Computed values

Task: estimate the hybrid DFT (HSE06) result for the Ge_Si–v_N complex in β-N₄Si₃ (in its lowest form at each charge) (remark: the supercell may bias an open shell's anisotropy; not checked against measurements).
Answer: slope of the defect formation energy versus biaxial strain in the (001) plane (tensile positive) for charge state 0 -30 meV/%, minimum ∂E_form/∂ε over orientations, uniaxial tension along [100] with lateral relaxation, charge state 0 -121 meV/% and strain derivative of the defect formation energy for uniaxial stress along [100] (tensile strain positive), charge state 0, maximum over defect orientations 64 meV/%

Task: estimate the DD-r²SCAN result for the Ca_Zr–Cl_O complex in monoclinic O₂Zr (P2₁/c, monoclinic) (in its lowest form at each charge) (remark: the supercell may bias an open shell's anisotropy; unreliable, as a carrier is only weakly bound; not checked against measurements).
Answer: strain derivative of the defect formation energy, dE_f/dε, for biaxial tension in the (001) plane, q = -2, EF at the VBM -445 meV/% and formation energy strain slope, uniaxial tension ∥ [100], q = -2, EF − E_VBM = 0 -142 meV/%

Q: What does HSEsol give for the Ga_Si–Hᵢ complex in alpha-quartz O₂Si (in its lowest form at each charge) (remark: the supercell may bias an open shell's anisotropy; not checked against measurements)?
A: The strain derivative of the defect formation energy, dE_f/dε, for biaxial tension in the (001) plane, q = +1, EF at the VBM is -33 meV/%, the strain sensitivity of the defect formation energy under [100] uniaxial tensile stress, signed minimum over orientations (q = +1, Fermi level at VBM) is -36 meV/% and the max ∂E_form/∂ε for [100] uniaxial stress, tension positive, maximum taken over orientations, charge state q = +1, εF = VBM is 6 meV/%.

Q: What does DD-r²SCAN give for the Ba_Hf–Nb_Hf complex in m-HfO₂ (in its lowest form at each charge) (remark: the pair may not be bound; the supercell may bias an open shell's anisotropy; not checked against measurements)?
A: The strain derivative of the defect formation energy, dE_f/dε, for biaxial tension in the (001) plane, q = -3, EF at the VBM is -510 meV/% and the formation energy strain slope, uniaxial tension ∥ [100], q = -3, EF − E_VBM = 0 is -253 meV/%.

Task: estimate the DFT (r2SCAN) result for Hf on Al's site next to Hf on Al's site in alpha-Al2O3 (R-3c) (in its lowest form at each charge) (remark: the supercell may bias an open shell's anisotropy; not checked against measurements).
Answer: strain derivative of the defect formation energy, dE_f/dε, for biaxial tension in the (001) plane, q = +1, EF at the VBM -555 meV/% and formation energy strain slope, uniaxial tension ∥ [100], q = +1, EF − E_VBM = 0 -196 meV/%

Task: estimate the hybrid DFT (HSE06) result for the Ca_Ga–Li_Ga complex in monoclinic Ga₂O₃ (in its lowest form at each charge) (remark: the supercell may bias an open shell's anisotropy; not checked against measurements).
Answer: slope of the defect formation energy versus biaxial strain in the (001) plane (tensile positive) for charge state 0 -293 meV/% and dE_f/dε (uniaxial stress ∥ [100], tensile ε > 0, q = 0) -99 meV/%